{"compound": "Ga3GePd4", "space_group": "R3, no. 146", "system": "neutral germanium vacancy (VGe), 32-atom cell, chemical potentials of the pure elements", "method": "PET-MAD-S 1.6 (machine-learned potential)", "energy of formation [eV]": 0.53}
{"compound": "La2O2Sb (101)", "space_group": "I4/mmm, no. 139", "system": "d_slab = 7.7 Å", "method": "DFT-PBEsol", "remark": "doubtful: the cells may differ in a second way, such as a distortion that only some of them made, so their differences needn't come from the stated change", "E_surf [J/m²]": 0.74}